Computed values

LDA predicts that wurtzite-type GaN with lithium substituted on 4.17% and niobium on 4.17% of the cation sites (stress-free, one quasi-random Ga44Li2Nb2N48 cell) (remark: the same calculation in r2SCAN+rVV10 missed its lab check) has an optical permittivity perpendicular to c of 5.91 and an optical permittivity along c of 6.14.

LDA gives wurtzite GaN with Mg on 25% of the cation sites and Si on 25% of the cation sites (stress-free, one quasi-random Ga24Mg12Si12N48 cell) (remark: the same calculation in r2SCAN+rVV10 missed its lab check) an optical permittivity perpendicular to c of 5.13 and an optical permittivity along c of 5.29.